Q: What does harmonic transition-state theory on optB88-vdW//rev-vdW-DF2 give for the reaction Rh(acac)(cod)* + O* → Rh(CH3C(O)CHC(CH2)O)(cod)* + OH* on Rh(211) (acac: acetylacetonate, cod: 1,5-cyclooctadiene) (remark: the same calculation in rev-vdW-DF2 missed its lab check on barriers)?
A: The log10 of the forward rate constant in site⁻¹ s⁻¹ at 200 °C and unit coverages is 3.1, the log10 of the forward rate constant in site⁻¹ s⁻¹ at 300 °C and unit coverages is 4.7, the log10 of the forward rate constant in site⁻¹ s⁻¹ at 400 °C and unit coverages is 5.9 and the log10 of the reverse rate constant in s⁻¹ at 300 °C, per site at unit coverages is -4.6.

Task: estimate the harmonic transition-state theory on optB88-vdW//rev-vdW-DF2 result for the reaction Mo(N(CH3)2)4* → Mo(CH3NCH2)(N(CH3)2)3* + H* on Mo(110) precovered with 14.3 Si per nm² (1.75 nm² cell) (remark: the same calculation in rev-vdW-DF2 missed its lab check on clean surfaces' barriers; includes a transfer of charge that depends on the cell, and is probably overstated).
Answer: log10(k_f/s⁻¹) at 200 °C 6.2, log10(k_f/s⁻¹) at 300 °C 7.3 and log10(k_f/s⁻¹) at 400 °C 8.0

Q: What does harmonic transition-state theory on rev-vdW-DF2 give for RuH(PF2)2* dissociation into RuH(PF2)* and PF2* on Ru(0001) (remark: this method missed its lab check on barriers; an earlier saddle may be higher)?
A: The log10(k_f/s⁻¹) at 200 °C is 7.1, the log10(k_f/s⁻¹) at 300 °C is 8.0, the log10(k_f/s⁻¹) at 400 °C is 8.6 and the log10 of the reverse rate constant in s⁻¹ at 300 °C, per site at unit coverages is 8.0.

Task: estimate the harmonic transition-state theory on rev-vdW-DF2 result for CH3C(CH)O* dissociation into CH3CO* and CH* on W(110) (remark: this method missed its lab check on barriers).
Answer: log10(k_f/s⁻¹) at 200 °C 7.6, log10(k_f/s⁻¹) at 300 °C 8.6, log10(k_f/s⁻¹) at 400 °C 9.2 and log10 of the reverse rate constant in s⁻¹ at 300 °C, per site at unit coverages 0.6

Q: What does harmonic transition-state theory on RPBE//rev-vdW-DF2 give for H2O* + Cl* → HCl* + OH* on the Si-terminated (10-11) surface of hexagonal MoSi2?
A: The log10 of the forward rate constant in site⁻¹ s⁻¹ at 200 °C and unit coverages is 8.1, the log10 of the forward rate constant in site⁻¹ s⁻¹ at 300 °C and unit coverages is 8.8, the log10 of the forward rate constant in site⁻¹ s⁻¹ at 400 °C and unit coverages is 9.3 and the log10 of the reverse rate constant in s⁻¹ at 300 °C, per site at unit coverages is 8.6.

Q: What does harmonic transition-state theory on r2SCAN+rVV10//rev-vdW-DF2 give for the reaction Co(CH3NC(CH3)NCH2)* → Co* + CH3NC(CH3)NCH2* on Co/Si-terminated CoSi(100) (remark: the same calculation in rev-vdW-DF2 missed its lab check on barriers; the energy of spin polarization is rev-vdW-DF2's; the slab's lower magnetic state isn't used)?
A: The log10(k_f/s⁻¹) at 200 °C is 2.0, the log10(k_f/s⁻¹) at 300 °C is 3.8, the log10(k_f/s⁻¹) at 400 °C is 5.0 and the log10 of the reverse rate constant in s⁻¹ at 300 °C, per site at unit coverages is 7.7.

Task: estimate the harmonic transition-state theory on RPBE//rev-vdW-DF2 result for CH3CCH* dissociation to CH3CC* + H* at the (111) surface of iridium.
Answer: log10(k_f/s⁻¹) at 200 °C 2.0, log10(k_f/s⁻¹) at 300 °C 4.1, log10(k_f/s⁻¹) at 400 °C 5.6, log10 of the reverse rate constant in s⁻¹ at 300 °C, per site at unit coverages 7.0 and log10 of the fraction of gas-phase collisions with the surface that lead to reaction at 300 °C 0.0

Task: estimate the harmonic transition-state theory on r2SCAN+rVV10//rev-vdW-DF2 result for the elementary step CpH* → (Cp)* + H* on the Si termination of NbSi2(10-12) (remark: the same calculation in rev-vdW-DF2 missed its lab check on barriers; the surface itself rearranges).
Answer: log10(k_f/s⁻¹) at 200 °C 4.5, log10(k_f/s⁻¹) at 300 °C 6.1, log10(k_f/s⁻¹) at 400 °C 7.3, log10 of the reverse rate constant in s⁻¹ at 300 °C, per site at unit coverages 4.4 and log10 of the fraction of gas-phase collisions with the surface that lead to reaction at 300 °C 0.0

Task: estimate the harmonic transition-state theory on RPBE//rev-vdW-DF2 result for the reaction Al(CH3)2F* → Al(CH3)2* + F* on Al-terminated Al3Ta(110).
Answer: log10(k_f/s⁻¹) at 200 °C 7.2, log10(k_f/s⁻¹) at 300 °C 8.3, log10(k_f/s⁻¹) at 400 °C 9.0, log10 of the reverse rate constant in s⁻¹ at 300 °C, per site at unit coverages 12.1 and log10 of the fraction of gas-phase collisions with the surface that lead to reaction at 300 °C -3.9

Q: What does harmonic transition-state theory on rev-vdW-DF2 give for AlH(CH3)2Br(ads) + TiBr3(ads) → Ti(CH3)Br3(ads) + AlH(CH3)Br(ads) on Al-terminated γ-TiAl(110) (remark: this method missed its lab check on barriers; a bond is so stretched that an adsorbate may be little more than its pieces; the path may rise further; the barrier may be far too high, as the path may not begin at the reactant's lowest pose; only an estimate, as no saddle converged)?
A: The log10 of the forward rate constant in site⁻¹ s⁻¹ at 200 °C and unit coverages is 7.6, the log10 of the forward rate constant in site⁻¹ s⁻¹ at 300 °C and unit coverages is 8.3 and the log10 of the forward rate constant in site⁻¹ s⁻¹ at 400 °C and unit coverages is 8.8.

Q: What does harmonic transition-state theory on rev-vdW-DF2 give for the reaction Ir(CH2CHCH2)(CO)2* → Ir(CH2CHCH2)(CO)* + CO* on Al/Ir-terminated IrAl(110) (remark: this method missed its lab check on barriers)?
A: The log10(k_f/s⁻¹) at 200 °C is 9.9, the log10(k_f/s⁻¹) at 300 °C is 10.4, the log10(k_f/s⁻¹) at 400 °C is 10.7 and the log10 of the reverse rate constant in s⁻¹ at 300 °C, per site at unit coverages is 5.4.

Q: What does harmonic transition-state theory on RPBE//rev-vdW-DF2 give for CH3N(ads) → CH2N(ads) + H(ads) on Si-terminated CoSi2(111)?
A: The log10(k_f/s⁻¹) at 200 °C is 5.1, the log10(k_f/s⁻¹) at 300 °C is 6.3, the log10(k_f/s⁻¹) at 400 °C is 7.2 and the log10 of the reverse rate constant in s⁻¹ at 300 °C, per site at unit coverages is 4.8.

Q: What does harmonic transition-state theory on rev-vdW-DF2 give for the reaction Al(dmap)(CH3)* → Al(dmap)* + CH3* on Cu(111) (dmap: 1-dimethylamino-2-propoxide) (remark: this method missed its lab check on barriers)?
A: The log10(k_f/s⁻¹) at 200 °C is 5.4, the log10(k_f/s⁻¹) at 300 °C is 6.8, the log10(k_f/s⁻¹) at 400 °C is 7.7 and the log10 of the reverse rate constant in s⁻¹ at 300 °C, per site at unit coverages is 10.2.

Task: estimate the harmonic transition-state theory on rev-vdW-DF2 result for the surface reaction Rh(CH3)Cl2* + H* ⟶ RhCl2* + CH4* on the Al/Rh-terminated RhAl(110) slab (remark: this method missed its lab check on barriers).
Answer: log10 of the forward rate constant in site⁻¹ s⁻¹ at 200 °C and unit coverages 5.6, log10 of the forward rate constant in site⁻¹ s⁻¹ at 300 °C and unit coverages 7.0, log10 of the forward rate constant in site⁻¹ s⁻¹ at 400 °C and unit coverages 8.0 and log10 of the reverse rate constant in s⁻¹ at 300 °C, per site at unit coverages 1.5

Q: What does harmonic transition-state theory on RPBE//rev-vdW-DF2 give for the reaction HCl* + O* → OH* + Cl* on Si-terminated C54-TiSi2(111) (remark: a lower minimum lies just before the saddle)?
A: The log10 of the forward rate constant in site⁻¹ s⁻¹ at 200 °C and unit coverages is 10.7, the log10 of the forward rate constant in site⁻¹ s⁻¹ at 300 °C and unit coverages is 10.8 and the log10 of the forward rate constant in site⁻¹ s⁻¹ at 400 °C and unit coverages is 10.9.

Task: estimate the harmonic transition-state theory on optB88-vdW//rev-vdW-DF2 result for the surface step Al(CH3)2Cl2* + ScCl2* → Al(CH3)Cl2* + Sc(CH3)Cl2* on the Al/Sc-terminated (111) face of Al3Sc (remark: the same calculation in rev-vdW-DF2 missed its lab check on barriers; the saddle is only one stage's, and another may be higher; DFT didn't follow the whole path).
Answer: log10 of the forward rate constant in site⁻¹ s⁻¹ at 200 °C and unit coverages 3.6, log10 of the forward rate constant in site⁻¹ s⁻¹ at 300 °C and unit coverages 5.2, log10 of the forward rate constant in site⁻¹ s⁻¹ at 400 °C and unit coverages 6.4 and log10 of the reverse rate constant in s⁻¹ at 300 °C, per site at unit coverages 2.7

Task: estimate the harmonic transition-state theory on r2SCAN+rVV10//rev-vdW-DF2 result for cyclo[C(CHCH2)CHCHCHCH]* → cyclo[C(CHCH)CHCHCHCH]* + H* on the Al-terminated (100) surface of RuAl (remark: the same calculation in rev-vdW-DF2 missed its lab check on barriers).
Answer: log10(k_f/s⁻¹) at 200 °C 1.6, log10(k_f/s⁻¹) at 300 °C 3.7, log10(k_f/s⁻¹) at 400 °C 5.1 and log10 of the reverse rate constant in s⁻¹ at 300 °C, per site at unit coverages 8.9

Q: What does harmonic transition-state theory on rev-vdW-DF2 give for the reaction Ti(N(CH3)2)(NH3)* → Ti(N(CH3)2)* + NH3* on N/Ti-terminated TiN(100) (remark: this method missed its lab check on barriers)?
A: The log10(k_f/s⁻¹) at 200 °C is 2.9, the log10(k_f/s⁻¹) at 300 °C is 4.7, the log10(k_f/s⁻¹) at 400 °C is 5.9 and the log10 of the reverse rate constant in s⁻¹ at 300 °C, per site at unit coverages is 8.4.

Q: What does harmonic transition-state theory on r2SCAN+rVV10//rev-vdW-DF2 give for the dissociation of adsorbed CHNC(CH3)NCH into adsorbed CHNC(CH3)NC and H on the Al/Co-terminated CoAl(110) surface (remark: the same calculation in rev-vdW-DF2 missed its lab check on barriers; the slab's lower magnetic state isn't used)?
A: The log10(k_f/s⁻¹) at 200 °C is 10.1, the log10(k_f/s⁻¹) at 300 °C is 10.6, the log10(k_f/s⁻¹) at 400 °C is 11.0 and the log10 of the reverse rate constant in s⁻¹ at 300 °C, per site at unit coverages is 4.7.

Task: estimate the harmonic transition-state theory on rev-vdW-DF2 result for the reaction Ir(Me-amd)* + H* → Ir* + HMe-amd* on Si-terminated IrSi(011) (axes b < a < c) (HMe-amd: N,N'-dimethylacetamidine, Me-amd: N,N'-dimethylacetamidinate) (remark: this method missed its lab check on barriers; the saddle is only one stage's, and another may be higher; a lower minimum lies just before the saddle; DFT didn't follow the whole path).
Answer: log10 of the forward rate constant in site⁻¹ s⁻¹ at 200 °C and unit coverages 1.9, log10 of the forward rate constant in site⁻¹ s⁻¹ at 300 °C and unit coverages 3.8 and log10 of the forward rate constant in site⁻¹ s⁻¹ at 400 °C and unit coverages 5.2

Q: What does harmonic transition-state theory on RPBE//rev-vdW-DF2 give for the elementary step Al(CH3)ClI* → AlClI* + CH3* on θ-CuAl2(001) with Al termination?
A: The log10(k_f/s⁻¹) at 200 °C is 2.7, the log10(k_f/s⁻¹) at 300 °C is 4.3, the log10(k_f/s⁻¹) at 400 °C is 5.5, the log10 of the reverse rate constant in s⁻¹ at 300 °C, per site at unit coverages is 5.1 and the log10 of the fraction of gas-phase collisions with the surface that lead to reaction at 300 °C is -4.6.

Task: estimate the harmonic transition-state theory on optB88-vdW//rev-vdW-DF2 result for CHOH* → COH* + H* on the Ni/Si-terminated NiSi(010) surface (lattice parameters b < a < c) (remark: the same calculation in rev-vdW-DF2 missed its lab check on barriers).
Answer: log10(k_f/s⁻¹) at 200 °C 4.0, log10(k_f/s⁻¹) at 300 °C 5.7, log10(k_f/s⁻¹) at 400 °C 7.0 and log10 of the reverse rate constant in s⁻¹ at 300 °C, per site at unit coverages 6.9

Q: What does harmonic transition-state theory on optB88-vdW//rev-vdW-DF2 give for the reaction CH2* → CH* + H* on Hf/N-terminated HfN(100) (remark: the same calculation in rev-vdW-DF2 missed its lab check on barriers; the program warned about an electronic state)?
A: The log10(k_f/s⁻¹) at 200 °C is -4.7, the log10(k_f/s⁻¹) at 300 °C is -1.6, the log10(k_f/s⁻¹) at 400 °C is 0.5 and the log10 of the reverse rate constant in s⁻¹ at 300 °C, per site at unit coverages is 3.6.

Task: estimate the harmonic transition-state theory on r2SCAN+rVV10//rev-vdW-DF2 result for the surface step CH3CH2CH2CH2(ads) → CH3CH2CH2CH(ads) + H(ads) on CsCl-structured RuSi(110) with mixed Ru/Si termination (remark: the same calculation in rev-vdW-DF2 missed its lab check on barriers).
Answer: log10(k_f/s⁻¹) at 200 °C 6.1, log10(k_f/s⁻¹) at 300 °C 7.3, log10(k_f/s⁻¹) at 400 °C 8.1 and log10 of the reverse rate constant in s⁻¹ at 300 °C, per site at unit coverages 9.8

Task: estimate the harmonic transition-state theory on RPBE//rev-vdW-DF2 result for Al(N(CH3)2)Cl2* → Al(N(CH3)2)Cl* + Cl* on the Al-terminated Al3Ti(110) surface.
Answer: log10(k_f/s⁻¹) at 200 °C 10.6, log10(k_f/s⁻¹) at 300 °C 11.0, log10(k_f/s⁻¹) at 400 °C 11.3, log10 of the reverse rate constant in s⁻¹ at 300 °C, per site at unit coverages 11.2 and log10 of the fraction of gas-phase collisions with the surface that lead to reaction at 300 °C 0.0

Q: What does harmonic transition-state theory on r2SCAN+rVV10//rev-vdW-DF2 give for the reaction N(CH3)3* → CH3N(CH2)CH3* + H* on Ni-terminated δ-Ni2Si(100) (axes b < a < c) (remark: the same calculation in rev-vdW-DF2 missed its lab check on barriers)?
A: The log10(k_f/s⁻¹) at 200 °C is 2.5, the log10(k_f/s⁻¹) at 300 °C is 4.3, the log10(k_f/s⁻¹) at 400 °C is 5.5, the log10 of the reverse rate constant in s⁻¹ at 300 °C, per site at unit coverages is 7.4 and the log10 of the fraction of gas-phase collisions with the surface that lead to reaction at 300 °C is 0.0.

Q: What does harmonic transition-state theory on r2SCAN+rVV10//rev-vdW-DF2 give for the reaction Si3H8* + I* → SiH3SiH2SiH2* + HI* on Si-terminated ZrSi2(021) (axes c < a < b) (remark: the same calculation in rev-vdW-DF2 missed its lab check on barriers; a pose with a barely broken bond is lower; the barrier may be too low, as DFT didn't follow the whole path)?
A: The log10 of the forward rate constant in site⁻¹ s⁻¹ at 200 °C and unit coverages is -3.4, the log10 of the forward rate constant in site⁻¹ s⁻¹ at 300 °C and unit coverages is -0.6 and the log10 of the forward rate constant in site⁻¹ s⁻¹ at 400 °C and unit coverages is 1.3.

Q: What does harmonic transition-state theory on RPBE//rev-vdW-DF2 give for the reaction Mo(N(CH3)2)4* → Mo(N(CH3)2)3* + N(CH3)2* on Mo/N-terminated β-Mo2N(001)?
A: The log10(k_f/s⁻¹) at 200 °C is 11.7, the log10(k_f/s⁻¹) at 300 °C is 11.9, the log10(k_f/s⁻¹) at 400 °C is 12.1, the log10 of the reverse rate constant in s⁻¹ at 300 °C, per site at unit coverages is -4.7 and the log10 of the fraction of gas-phase collisions with the surface that lead to reaction at 300 °C is -7.1.